Computed values

Crystal; Symmetry; System; Method; Remark; Result
Nb2Ti3HfN6; No. 123; -; BEEF-vdW; -; density of electronic states g(E) within roughly 0.4 eV on either side of the Fermi level 0.432 states/eV per atom
SnAg4La; No. 216; substitutional Pb impurity at the Sn site (Pb_{Sn}), 12.5% Pb; r²SCAN; -; density of electronic states g(E) within roughly 0.4 eV on either side of the Fermi level 0.498 states/eV per atom
As8Se3; No. 166; substitutional P impurity at the Se site (P_{Se}) (6-fold site), 1 in 12; rVV10; -; density of electronic states g(E) within roughly 0.4 eV on either side of the Fermi level 0.126 states/eV per atom
Pd2BaGe; No. 194; neutral Pd-site vacancy (V_{Pd}), 32-atom cell; mBEEF; -; density of electronic states g(E) within roughly 0.4 eV on either side of the Fermi level 0.535 states/eV per atom
ordered V3W0.5Mo0.5; No. 38; substitutional Ta impurity at the Mo site (Ta_{Mo}), 1 in 4; OFR2; -; density of electronic states g(E) within roughly 0.4 eV on either side of the Fermi level 1.333 states/eV per atom
Ir4Mg8Sr; No. 139; -; GGA-PBEsol; -; density of electronic states g(E) within roughly 0.4 eV on either side of the Fermi level 0.696 states/eV per atom
AuBa2; No. 140; neutral Au-site vacancy (V_{Au}), 24-atom cell; GGA-PBEsol; -; density of electronic states g(E) within roughly 0.4 eV on either side of the Fermi level 1.074 states/eV per atom
Co7V; No. 187; neutral Co-site vacancy (v_{Co}) (site 1 of 3), 24-atom cell; r²SCAN; doubtful; "density of electronic states g(E) within roughly 0.4 eV on either side of the Fermi level 0.849 states/eV per atom; spin polarisation near the Fermi level -64.57 %; net magnetic moment of the simulation cell (spin only) 26.22 Bohr magnetons; largest atomic spin magnetic moment 1.929 Bohr magnetons"
Au4GeSb3; No. 221; -; r²SCAN; -; density of electronic states g(E) within roughly 0.4 eV on either side of the Fermi level 0.426 states/eV per atom
Cu3Ni2Co3; No. 160; substitutional Mn impurity at the Co site (Mn_{Co}) (next to 9 Co and 3 Cu), 16.7% Mn; r²SCAN; -; "density of electronic states g(E) within roughly 0.4 eV on either side of the Fermi level 0.795 states/eV per atom; spin polarisation near the Fermi level -57.95 %; net magnetic moment of the simulation cell (spin only) 14.45 Bohr magnetons; largest atomic spin magnetic moment 3.105 Bohr magnetons"
Co5WTi3Ta3; No. 44; -; TASK; -; "density of electronic states g(E) within roughly 0.4 eV on either side of the Fermi level 0.610 states/eV per atom; spin polarisation near the Fermi level 62.98 %; largest atomic spin magnetic moment 1.484 Bohr magnetons"
Ga6N5As; No. 8; neutral N-site vacancy (V_{N}) (site 4 of 5), 24-atom cell; HSE03; -; density of electronic states g(E) within roughly 0.4 eV on either side of the Fermi level 0.152 states/eV per atom
Zr3B4; No. 71; -; HSE; -; density of electronic states g(E) within roughly 0.4 eV on either side of the Fermi level 0.348 states/eV per atom
Pt4CaP2; No. 136; neutral Pt-site vacancy (V_{Pt}), 28-atom cell; v2-sregTM; -; density of electronic states g(E) within roughly 0.4 eV on either side of the Fermi level 0.455 states/eV per atom
Hf5Ti2C7; P-1; Zr substituting for Hf (site 3 of 3), 1 in 10; GGA-PBEsol; -; density of electronic states g(E) within roughly 0.4 eV on either side of the Fermi level 0.158 states/eV per atom
Al8Mg3Ca; No. 156; -; HSE12s; -; density of electronic states g(E) within roughly 0.4 eV on either side of the Fermi level 0.384 states/eV per atom
Fe6Pt3PdNi2; P4/mmm; Co substituting for Fe (site 1 of 3), 8.33% Co; GGA-PBEsol; -; "density of electronic states g(E) within roughly 0.4 eV on either side of the Fermi level 0.818 states/eV per atom; spin polarisation near the Fermi level -46.34 %; net magnetic moment of the simulation cell (spin only) 37.66 Bohr magnetons; largest atomic spin magnetic moment 2.887 Bohr magnetons"
LaGa2Al2; I4/mmm; Sr substituting for La, 1 in 9; r²SCAN; -; density of electronic states g(E) within roughly 0.4 eV on either side of the Fermi level 0.412 states/eV per atom
Ta2CSeTe; No. 156; -; DFT-LDA; -; density of electronic states g(E) within roughly 0.4 eV on either side of the Fermi level 0.224 states/eV per atom
Al2FeRu; No. 225; substitutional Ge impurity at the Al site (Ge_{Al}), 1 in 16; GGA-PBEsol; -; "density of electronic states g(E) within roughly 0.4 eV on either side of the Fermi level 0.992 states/eV per atom; spin polarisation near the Fermi level -53.02 %; net magnetic moment of the simulation cell (spin only) 8.481 Bohr magnetons; largest atomic spin magnetic moment 1.284 Bohr magnetons"
Sn3ZrSe8; No. 10; substitutional Al impurity at the Sn site (Al_{Sn}) (site 1 of 2), 1 in 9; rVV10; -; density of electronic states g(E) within roughly 0.4 eV on either side of the Fermi level 0.386 states/eV per atom
IrY4Si7; No. 63; far pair; PBEsol+SOC; doubtful; density of electronic states g(E) within roughly 0.4 eV on either side of the Fermi level 0.358 states/eV per atom
Y2Cu4GaAl3; C222; -; r²SCAN; -; density of electronic states g(E) within roughly 0.4 eV on either side of the Fermi level 0.449 states/eV per atom
CuGePSe; No. 160; neutral P antisite on the Se site (P_{Se}), 28-atom cell; N12; -; density of electronic states g(E) within roughly 0.4 eV on either side of the Fermi level 0.229 states/eV per atom
Ru2RhCo3Al6; Pm; -; r²SCAN; -; density of electronic states g(E) within roughly 0.4 eV on either side of the Fermi level 0.327 states/eV per atom
GaTe; R-3m; -; DFT-LDA; -; density of electronic states g(E) within roughly 0.4 eV on either side of the Fermi level 0.043 states/eV per atom
HfZr3N4; P-6m2; Ti substituting for Hf, 1 in 4; r²SCAN; -; density of electronic states g(E) within roughly 0.4 eV on either side of the Fermi level 0.270 states/eV per atom
WMoGeSi3; P4/mmm; neutral Si vacancy (next to 1 Ge, 4 Mo, 4 Si and 1 W), 48-atom cell; optPBE-vdW; -; density of electronic states g(E) within roughly 0.4 eV on either side of the Fermi level 0.269 states/eV per atom
Al8Fe4Sc; No. 139; neutral Al-site vacancy (V_{Al}) (14-fold site), 26-atom cell; GGA-PBEsol; -; "density of electronic states g(E) within roughly 0.4 eV on either side of the Fermi level 0.644 states/eV per atom; spin polarisation near the Fermi level -24.57 %; net magnetic moment of the simulation cell (spin only) 9.951 Bohr magnetons; largest atomic spin magnetic moment 1.452 Bohr magnetons"
Mo2W2Nb3; No. 69; -; r²SCAN; -; density of electronic states g(E) within roughly 0.4 eV on either side of the Fermi level 0.609 states/eV per atom
NbSnS3Se; P3m1; Bi substituting for Sn (next to 6 S), 1 in 6; r2SCAN+rVV10; -; density of electronic states g(E) within roughly 0.4 eV on either side of the Fermi level 0.410 states/eV per atom
V2WNbS8; No. 156; substitutional Y impurity at the Nb site (Y_{Nb}), 1 in 4; HSE06+D3(BJ); -; "density of electronic states g(E) within roughly 0.4 eV on either side of the Fermi level 0.105 states/eV per atom; spin polarisation near the Fermi level 13.59 %; net magnetic moment of the simulation cell (spin only) 7.971 Bohr magnetons; largest atomic spin magnetic moment 1.073 Bohr magnetons"